Simulation summary

Formula  Symmetry  System  Theory  Ionization energy [eV]
NaS2  I-42d  (110) surface, 10.3 Å film  optB88-vdW  5.4